First-principles data

Formula	Symmetry	Method	Optical absorption edge at 1 μm⁻¹ (direct transitions only) [eV]	Computed absorption edge offset above Eg [eV]	Optical absorption edge at 10 μm⁻¹ (direct transitions only) [eV]	α at 589 nm (direct transitions only) [per μm]	Limiting efficiency of a 0.5-micrometre-thick solar cell based on the direct absorption spectrum [%]
monoclinic RbGd(NH₂)₄	C2/c	r2SCAN shifted to the HSE06 gap	4.14	0.14	5.43	0.00	0.0
orthorhombic La₂ZrO₅	Pnma	r2SCAN shifted to the HSE06 gap	5.40	0.19	5.94	0.00	0.0
orthorhombic AlSBr	Pca2₁	r2SCAN+rVV10 shifted to the HSE06 gap	5.06	0.11	5.29	0.00	0.0
tetragonal RbNa₂Np₂O₇	I4/mmm	r2SCAN shifted to the HSE06 gap	3.18	0.17	3.54	0.00	2.3